Computed values

NiSi<sub>3</sub>Zr (space group No. 65) was studied in r2SCAN+rVV10 (remark: doubtful: it includes the strain energy of another functional's geometry), where its ΔH<sub>f</sub> equals -0.65 eV atom⁻¹.
Within r²SCAN, CaMgO<sub>6</sub>Ti<sub>2</sub> (space group No. 31) is found to have a ΔH<sub>f</sub> of -3.33 eV atom⁻¹.
Within PET-OMat-S+D3(BJ) (machine-learned potential), C5H13N3O3 (space group P-1) (-1% biaxial strain in the (001) plane) is found to have an E<sub>strain</sub> of 0.299 meV atom⁻¹ and an average of the two in-plane principal stresses (tension taken as positive) of -0.511 GPa.
V5Al2C3 (space group R-3m) (+4.5% shear strain between [1-100] and [11-20]) was studied in HISS, where its density of states within about 0.2 eV of the Fermi energy equals 0.342 states/eV per atom.
Within DFT-LDA, Y6In3O2 (space group I4/mmm) (remark: doubtful: it includes the strain energy of another functional's geometry) is found to have a ΔH<sub>f</sub> of -1.51 eV atom⁻¹.
AsBaCdF (space group No. 129) (uniaxial [001] strain of +1.5%) was studied in GGA-PBEsol, where its average Poisson strain equals -0.390 %.
Within GGA-PBEsol, MnPd2Au (space group Fm-3m) is found to have a density of states within about 0.2 eV of the Fermi energy of 0.258 states/eV per atom, a ⟨v<sub>F</sub>⟩ of 6.903 10⁵ m/s, a spin polarisation in the vicinity of the Fermi level of 5.72 % and a largest local magnetic moment (spin contribution) of 3.881 Bohr magnetons.
Cd4SSe3 (space group Pmm2) was studied in r²SCAN, where its bulk modulus equals 54 GPa.
Within DFT-LDA, FeP<sub>4</sub>Ru (space group No. 10) (remark: doubtful: the gap is so narrow that the bands may be inverted) is found to have a m<sub>e</sub>* of 1.20 m_0.
Within r²SCAN, Co<sub>2</sub>IrNb<sub>2</sub>Ru<sub>3</sub> (space group No. 25) is found to have a maximum distance from Ir to its first-shell neighbors of 2.759 Å.
Mo<sub>9</sub>Ta<sub>2</sub>Ti (space group No. 71) (fixed Hf<sub>2</sub>TiMo<sub>9</sub> cell) was studied in r2SCAN+SOC, where its density of states within about 0.4 eV of the Fermi energy equals 0.543 states/eV per atom.
Measurements on As2Se3 (phase not stated) at ambient pressure find an electron mass of 0.36 m_e. Within GLLB-SC, As<sub>2</sub>Se<sub>3</sub> (space group No. 12) (at 3 GPa) is found to have a m<sub>e</sub>* of 0.23 m_0.